Calculated properties

We ran GGA-PBE on WIrRu2O8 (P2/m) and found that its density of states within about 0.4 eV of the Fermi level is 0.615 states/eV per atom and its energy of mixing from WRu3O8 and WIr3O8 in the P2/m structure is 0.463 meV/atom.
When FePdSn2Pb2 (C2) is calculated with GGA-PBEsol, the density of states within about 0.4 eV of the Fermi level is 0.693 states/eV per atom, the spin polarisation near the Fermi level is -33.70 %, the largest spin moment on one atom is 2.219 μB and the energy of mixing from FePdPb4 and FePdSn4 in the I422 structure is 23.81 meV/atom.
We ran GGA-PBEsol on substitutional Cu on the Ni site in cubic Laves phase ScNi2 (1/16 substitution) and found that its density of states within about 0.4 eV of the Fermi level is 0.765 states/eV per atom.
We ran GGA-PBE on substitutional Al on the Ge site in MnNiGe (P63/mmc) (with 16.7% aluminum and -2% equibiaxial strain parallel to (0001) in the ordered crystal's frame) and found that its density of states within about 0.4 eV of the Fermi level is 0.668 states/eV per atom, its spin polarisation near the Fermi level is -20.27 %, its net spin moment of the cell is 16.69 μB and its largest spin moment on one atom is 2.733 μB.
We ran r²SCAN on CoNi3Si8 (Cmmm) and found that its density of states within about 0.4 eV of the Fermi level is 0.188 states/eV per atom.
When Si7C3Ge4 (R3m) is calculated with GFN1-xTB (tight binding), the density of states within about 0.4 eV of the Fermi level is 0.127 states/eV per atom.
We ran rev-vdW-DF2 on SnO (Pmmn) (with -1.6% equibiaxial strain applied parallel to (100)) (remark: doubtful) and found that its density of states within about 0.4 eV of the Fermi level is 0.039 states/eV per atom.
We ran LDA on neutral antisite Se on the Pd sublattice in orthorhombic PdSe2 (Pbca) (24-atom supercell) (remark: doubtful: the average over energy may be far from the value at the Fermi level itself, and can even change the other way) and found that its density of states within about 0.4 eV of the Fermi level is 0.560 states/eV per atom.
We ran r²SCAN on substitutional Hf on the Ti site in A15 Ti3Ir (16.7% Hf-doped) and found that its density of states within about 0.4 eV of the Fermi level is 1.117 states/eV per atom.
When substitutional Al on the Si site in Ti3C2Si MAX phase (1/8 substitution) is calculated with GGA-PBEsol, the density of states within about 0.4 eV of the Fermi level is 0.295 states/eV per atom.
We ran LDA on Ti2Rh (I4/mcm) and found that its density of states within about 0.4 eV of the Fermi level is 1.506 states/eV per atom.
When WCrPN (P3m1) is calculated with GGA-PBE (remark: doubtful), the density of states within about 0.4 eV of the Fermi level is 0.679 states/eV per atom and the energy of mixing from WCrN2 and WCrP2 in the P3m1 structure is 140.7 meV/atom.